tetragonal CaCrMnP2 [I-4m2, no. 119] / TM / electronic DOS in a window of about ±0.2 eV centered on the Fermi energy: 0.428 states/eV per atom / spin polarization near the Fermi level: 13.70 % / maximum spin magnetic moment on a single atom: 1.928 Bohr magnetons
tetragonal SiGeS4 [I4_1/a, no. 88] / rVV10 / orientationally averaged effective hole mass (harmonic average): 0.997 m_0 / isotropic shear modulus μ (Hill approximation): 18.55 GPa / Hill Young's modulus EH: 47.41 GPa / frequency of the highest optical mode at Γ in the computed cell: 559.5 cm-1 / enthalpy of mixing ΔH_mix from the P42/nmc end members GeS2 and SiS2: -4.322 meV atom⁻¹ / Poisson's ratio (Hill): 0.278
CdHgS2 [P3m1], +2.4% biaxial strain in the (0001) plane, other dimensions held / HSE06@PBE / calculated direct band gap: 1.056 eV
trigonal Sc2GaAl3N6 [P3m1, no. 156] / PBEsol / conduction-band effective mass: 0.48 m_0
tetragonal Ga6P2As3Sb [P-4m2, no. 115] / r²SCAN / calculated density: 5.015 g/cc / mean nearest-neighbor separation: 2.438 Å / a: 4.012 Å / c: 17.00 Å / ⟨dNN⟩ (Ga site, 4-fold coordination): 2.458 Å
Re5S6Se4 [Cm] / rVV10 / enthalpy of formation: -0.29 eV/atom
monoclinic Na2InScSeS3 [Pm, no. 6] / r2SCAN+SOC / conduction-band effective mass: 0.43 m_0
orthorhombic Hf8TeSeS2 [Imm2, no. 44] / r²SCAN / enthalpy of formation: -0.92 eV/atom
tetragonal Sc2NiZn [P4/mmm, no. 123] / HSE06 / bulk modulus: 93 GPa
monoclinic K2CdThS4 [P2/m, no. 10] / PBEsol / polycrystalline transverse sound velocity: 2.079 km/s / elastic Debye temperature θD: 234.2 K
Fe2Co [P-3m1], +1.5% biaxial strain in the (0001) plane / r2SCAN+rVV10 / calculated Eg: 0.00 eV
tetragonal CsRb2TaPo4 [I-42m, no. 121] / r²SCAN / lowest zone-centre optic mode frequency (negative when imaginary): 28.13 cm-1 / average high-frequency dielectric constant: 4.950 / mean long-wavelength refractive index: 2.225
orthorhombic Na3HF2 [Immm, no. 71], uniaxial strain ∥ [001]: -0.8% / r²SCAN / energy relative to the unstrained structure: 0.178 meV atom⁻¹ / uniaxial normal stress (compression negative): -0.570 GPa
cubic La6Al2CO [Fm-3m, no. 225] / PBEsol / bulk modulus: 67 GPa
trigonal NiCu3Ag2 [P-3m1, no. 164] / PET-OMat-S (machine-learned potential) (remark: without LO-TO splitting) / maximum zone-center phonon frequency (no LO-TO splitting): 262 cm-1
monoclinic Ca2In3GaTe8 [Pm, no. 6], (010) in-plane biaxial strain of +1.2% / evGW0@r2SCAN / calculated Eg: 1.76 eV
MgLi2SiTe4 [I-42m], -1% uniaxial strain along [100] / MACE-MPA-0 (machine-learned potential) / V/N: 30.8 Å³/atom
monoclinic InAl2P2Sb [Cm, no. 8], uniaxial strain ∥ [100]: +2.4% / HSE06 / calculated direct band gap: 1.645 eV
tetragonal Ba2PbSrO4 [P4/mmm, no. 123] / SevenNet-l3i5 (machine-learned potential) / elastic Debye temperature θD: 297.9 K
monoclinic TaNbAs4 [Cm, no. 8], uniaxial strain ∥ [001]: +3% / PBEsol (remark: without LO-TO splitting) / maximum zone-center phonon frequency (no LO-TO splitting): 278 cm-1
monoclinic Cs2ScAlTe4 [C2, no. 5], (001) in-plane biaxial strain of +3% / rSCAN / calculated Eg: 2.28 eV
tetragonal K2CaGeO4 [I-4, no. 82] / r²SCAN / enthalpy of formation: -2.23 eV/atom
trigonal ZrW5N6 [P-3m1, no. 164] / rVV10 / electronic DOS in a window of about ±0.4 eV centered on the Fermi energy: 0.562 states/eV per atom
rhombohedral Mo2SSe2Te [R3m, no. 160], (0001) in-plane biaxial strain of +2.4% / r2SCAN+D3(BJ) / lowest zone-centre optic mode frequency (negative when imaginary): 27.98 cm-1